{"formula": "diamond cubic silicon", "sg": "Fd-3m", "case": "Se_Si-F_i associate, charge 0, spin 1/2, about Cs symmetry, nucleus: Se with 3 Si at 2.41 to 2.42 Å and 1 F at 2.50 Å, part of the defect, 2.42 Å from the atom with the most spin", "xc": "DFT-HSE06", "remark": "probably depends on the cell's size; sensitive to the k-mesh; the isotropic part lacks core polarization; in a test radical the isotropic part was over 25% off the all-electron value", "principal ⁷⁷Se hyperfine coupling constant (smallest in magnitude) [MHz]": 524, "principal value of A(⁷⁷Se) of intermediate magnitude [MHz]": 524, "⁷⁷Se A-tensor principal component of greatest magnitude [MHz]": 591}